PBEsol gives Nb_5 supported on non-terminated Ge(100) with a p(2×2) buckled-dimer structure (unreacted with the surface) (remark: the same calculation in r2SCAN+rVV10 missed its lab check; may include a change of the surface itself; an atom lies within the surface; rests on an intact structure that is metastable against reacting with the surface; the flat form isn't level) an energy of the heaped or upright form less the flat-lying form of -1.72 eV.

PBEsol gives a 4-atom In cluster on Ir(111) (unreacted with the surface) (remark: the same calculation in r2SCAN+rVV10 missed its lab check; a larger cell may hold a lower, longer shape) an energy of the heaped or upright form less the flat-lying form of 1.03 eV.

PBEsol gives In_4 cluster on the clean RuO2(110) surface (unreacted with the surface) (remark: the same calculation in r2SCAN+rVV10 missed its lab check; the slab's magnetism may be an artefact) an energy of the heaped or upright form less the flat-lying form of 0.48 eV.

RPBE predicts that Sn_2 on Ru(0001) with 1 ML of H in fcc hollows (unreacted with the surface) (remark: the same calculation in r2SCAN+rVV10 missed its lab check; the heaped form may be barely stable, or a saddle) has an energy of the heaped or upright form less the flat-lying form of 2.01 eV.

RPBE predicts that adsorbed Bi cluster of size n = 5 on Pt(111) (unreacted with the surface) (remark: the same calculation in r2SCAN+rVV10 missed its lab check; a larger cell may hold a lower, longer shape) has an energy of the heaped or upright form less the flat-lying form of 1.85 eV.

r2SCAN+rVV10 gives a 1T-SnS2-monolayer-supported In6 cluster (unreacted with the surface) (remark: this method missed its lab check; a larger cell may hold a lower, longer shape; rests on an intact structure that is metastable against reacting with the surface) an energy of the heaped or upright form less the flat-lying form of 0.51 eV.

PBEsol gives the Nb_4 cluster on α-cristobalite SiO2(101) (2.4 OSiMe3/nm², 2.4 OH/nm²) (unreacted with the surface) (remark: the same calculation in r2SCAN+rVV10 missed its lab check; may include a change of the surface itself; an atom lies within the surface; the two forms lie at unlike depths, so it's no preference of shape; rests on an intact structure that is metastable against reacting with the surface) an energy of the heaped or upright form less the flat-lying form of 0.02 eV.

r2SCAN+rVV10 gives Zn_3/O-TiN(111) (full O layer on the next N sites) (unreacted with the surface) (remark: this method missed its lab check; the heaped form may be barely stable, or a saddle; an idealized termination; the flat form isn't level) an energy of the heaped or upright form less the flat-lying form of 1.12 eV.

RPBE predicts that a 5-atom Co cluster on bare CoSi2(111), ending in a Si-Co-Si trilayer (unreacted with the surface) (remark: the same calculation in r2SCAN+rVV10 missed its lab check; the flat form isn't level) has an energy of the heaped or upright form less the flat-lying form of 2.21 eV.

r2SCAN+rVV10 gives a 5-atom Co cluster on the bare m-ZrO2(-111) surface (unreacted with the surface) (remark: this method missed its lab check; the flat form isn't level) an energy of the heaped or upright form less the flat-lying form of -0.02 eV.

PBEsol predicts that a 3-atom Sn cluster on monolayer MoTe2 (unreacted with the surface) (remark: the same calculation in r2SCAN+rVV10 missed its lab check) has an energy of the heaped or upright form less the flat-lying form of 0.20 eV.

rev-vdW-DF2 gives Bi_4/β-Si3N4(10-10) with surface NH2 and NH densities of 4.5 and 4.5 nm⁻², respectively (unreacted with the surface) (remark: the same calculation in r2SCAN+rVV10 missed its lab check) an energy of the heaped or upright form less the flat-lying form of -1.11 eV.

r2SCAN+rVV10 gives a 6-atom In cluster on Mo(110), with half a layer of O in threefold hollows (2×1) (unreacted with the surface) (remark: this method missed its lab check; a larger cell may hold a lower, longer shape) an energy of the heaped or upright form less the flat-lying form of 0.61 eV.

r2SCAN+rVV10 predicts that a 5-atom Zn cluster on a free monolayer of MoS2, with one top S in 16 missing (unreacted with the surface) (remark: this method missed its lab check; the flat form isn't level) has an energy of the heaped or upright form less the flat-lying form of -0.61 eV.

PBEsol gives a 4-atom Bi cluster on Rh(111) (unreacted with the surface) (remark: the same calculation in r2SCAN+rVV10 missed its lab check; a larger cell may hold a lower, longer shape) an energy of the heaped or upright form less the flat-lying form of 3.38 eV.

PBEsol gives Re_6 cluster on the clean RuAl(110) surface (unreacted with the surface) (remark: the same calculation in r2SCAN+rVV10 missed its lab check) an energy of the heaped or upright form less the flat-lying form of 0.32 eV.

PBEsol predicts that a cluster of 3 ruthenium atoms on hydroxylated monoclinic HfO2(-111) with 2.3 terminal OH per nm² and 2.3 bridging OH per nm² (unreacted with the surface) (remark: the same calculation in r2SCAN+rVV10 missed its lab check; rests on an intact structure that is metastable against reacting with the surface) has an energy of the heaped or upright form less the flat-lying form of 0.15 eV.

RPBE predicts that a supported Zn_5 cluster on θ-TaN(0001) terminated by a complete NH layer at the next N positions (unreacted with the surface) (remark: the same calculation in r2SCAN+rVV10 missed its lab check; a larger cell may hold a lower, longer shape; an idealized termination) has an energy of the heaped or upright form less the flat-lying form of 0.13 eV.

r2SCAN+rVV10 predicts that a 1T-HfS2-monolayer-supported Zn3 cluster (unreacted with the surface) (remark: this method missed its lab check; the flat form isn't level) has an energy of the heaped or upright form less the flat-lying form of 0.87 eV.

PBEsol gives Sn_4 on 2D hexagonal BN (monolayer) (unreacted with the surface) (remark: the same calculation in r2SCAN+rVV10 missed its lab check) an energy of the heaped or upright form less the flat-lying form of 0.19 eV.

r2SCAN+rVV10 predicts that a 6-atom Mn cluster on bare NiAl(110) (unreacted with the surface) (remark: this method missed its lab check; its magnetic state differs between methods) has an energy of the heaped or upright form less the flat-lying form of 0.67 eV.

r2SCAN+rVV10 predicts that adsorbed Nb cluster of size n = 6 on Ti(0001) (unreacted with the surface) (remark: this method missed its lab check; the slab's magnetism may be an artefact) has an energy of the heaped or upright form less the flat-lying form of -0.31 eV.

PBEsol gives Pd_6 on clean rutile TiO2(110) (unreacted with the surface) (remark: the same calculation in r2SCAN+rVV10 missed its lab check; depends on the slab's thickness) an energy of the heaped or upright form less the flat-lying form of -0.72 eV.

PBEsol predicts that In_5 cluster on the clean InP(110) surface (unreacted with the surface) (remark: the same calculation in r2SCAN+rVV10 missed its lab check; the flat form isn't level) has an energy of the heaped or upright form less the flat-lying form of 0.54 eV.